Simulation summary

Within LDA, body-centered cubic niobium ((001) biaxial strain, ε = +2%) is found to have a N(E) within ~0.2 eV of E<sub>F</sub> of 1.518 states/eV per atom, a mean magnitude of the group velocity on the Fermi surface of 5.517 10⁵ m/s, an elastic strain energy of 9.229 meV per atom and a ⟨σ<sub>∥</sub>⟩ (tension positive) of 3.818 GPa.
Within MS2, RbLaF4 (P4/mmm) (remark: doubtful) is found to have a hole effective mass m<sub>h</sub>* harmonically averaged over directions of 2.829 m₀.
ZrMoS4 (Pmmn) was studied in r2SCAN+D3(BJ), where its calculated E<sub>g</sub> equals 0.0 eV.
Within HSE06, AlIn3PAsSb2 (Cm) is found to have a ΔE<sub>f</sub> of -0.3 eV/atom.